Simulation summary

We ran rev-vdW-DF2 on gaseous In(C7H13N2)(Me)2 (C7H13N2 has SMILES CN=C(C)C=C(C)[N-]C) (from the crystal with space group P21212, hypothetical packing copied from the Al analogue) and found that its lowest normal-mode frequency (harmonic) is 8 1/cm.

We ran r²SCAN on the Mg–Y complex (MgHf–YZr) in HfZrO₄ (Pc) (atomically ordered alloy, global-minimum geometry for each charge state q) (remark: not checked against measurements) and found that its lowest diagonal component of the elastic dipole tensor in its principal axes, for charge state -1 and a Fermi level at the valence band edge (positive if it swells the crystal) is 1.8 eV, its middle of the three eigenvalues of the elastic dipole P, charge state q = -1, Fermi level pinned at the VBM, P > 0 for expansion is 9.5 eV and its largest principal value of the elastic dipole tensor in charge state -1 with the Fermi level at the VBM (positive for lattice expansion) is 18.7 eV.

We ran RPBE//r²SCAN+rVV10 on the reaction N-H* + Ta(OEt)5 → N-Ta(OEt)4* + EtOH (first ligand exchange) on β-Si₃N₄(0001) functionalized with 6.0 NH₂ and 6.0 NH per square nanometer (simulation cell of area 1.50 nm²) (remark: r2SCAN+rVV10 missed its lab check on barriers) and found that its transition-state energy above the adsorbed reactants is 0.71 eV, its ETS relative to the separated reactants is 1.51 eV, its reverse barrier from the adsorbed products is 0.21 eV and its effective barrier with desorption included (largest climb from any state to a later one along the reaction path) is 1.51 eV.

When a surface Ti atom (bonded to 8 Si, and to F of the adsorbate; level with the adsorbate-free surface's top heavy atom) beside intact adsorbed CF3 on bare TiSi₂ (001) substrate (C54 phase) (areal coverage of 0.64 per square nanometer) is calculated with PBEsol ΔSCF on r²SCAN+rVV10 geometries (remark: its lab check passed, but had no case like this; the thin slab distorts; the surface is metastable, as it has a lower form), the EB(Ti 2p3/2) − EB(substrate Ti 2p3/2) is 0.55 eV.

When a substitutional Sn impurity at the Se site (SnSe) in Ge₄Se₃S (P-1) (atomically ordered alloy, substitution at the 2i Wyckoff site, 3 neighbouring Ge atoms, average site–Ge distance 2.57 Å) is calculated with DD-RSH-CAM, the nearest-neighbour distance dNN of Sn (neighbour: Ge), charge -1 is 2.70 Å, the displacement of Sn from the lattice site in charge state -1 is 0.14 Å, the nearest-neighbour distance dNN of Sn (neighbour: Ge), charge -2 is 2.69 Å and the displacement of Sn from the lattice site in charge state -2 is 0.06 Å.

We ran rev-vdW-DF2 on the reaction Ni(acac)2(g) + 2 SiH4(g) → NiSi2(s) + 2 CH2CCHCCH(g) + 3 H2(g) + 4 H2O(g) (acac: acetylacetonate) (remark: this method missed its lab check, putting depositions too far uphill) and found that its reaction energy (electronic) is 6.14 eV, its Gibbs free energy change at 200 °C for gaseous reactants and products each at 1 bar is 1.33 eV, its Gibbs free energy change at 300 °C for gaseous reactants and products each at 1 bar is 0.40 eV and its Gibbs free energy change at 400 °C for gaseous reactants and products each at 1 bar is -0.53 eV.

When a substitutional P impurity at the Mg site (PMg) in MgAl₂O₄ spinel (Fd-3m) is calculated with r²SCAN, the nearest-neighbour distance dNN of P (neighbour: O), charge +3 is 1.56 Å, the displacement of P from the lattice site in charge state +3 is 0.01 Å, the nearest-neighbour distance dNN of P (neighbour: O), charge +1 is 1.64 Å, the displacement of P from the lattice site in charge state +1 is 1.01 Å, the nearest-neighbour distance dNN of P (neighbour: O), charge 0 is 1.89 Å and the displacement of P from the lattice site in charge state 0 is 0.69 Å.

When Ge (Fd-3m) substitutionally doped with 1.4×10²¹ cm⁻³ Mg (3.12 at.%) (non-SOC calculation, ordered array of neutral impurities, host at its undoped r2SCAN lattice constants, conduction band edge defined at L) is calculated with HSE06 on r²SCAN geometries (remark: this method missed its lab check), the absorption-edge blueshift for the pristine host with as many holes and a uniform compensating background is 1.225 eV, the Drude effective mass of the pure host with as many valence-band holes on a homogeneous negative background is 0.357 m_0 and the unscreened plasma energy of the pristine host with as many holes and a uniform compensating background charge is 3.25 eV.